Simulation summary

Calculations on ruthenium(III) bromide in C2/m with r2SCAN+rVV10 yield a Ru-site bond length averaged over the 6 nearest neighbours of 2.502 angstrom.